Crystal  Space group  Method  Result
AgNO₃·H₂O  C2  r2SCAN+D4  theoretical density 3.53 g cm⁻³; signed distance to the hull of all other phases (positive above) 25 meV atom⁻¹
CaBe2P2  P-3m1  r2SCAN, averaged at 300 K  average hole effective mass 0.35 m₀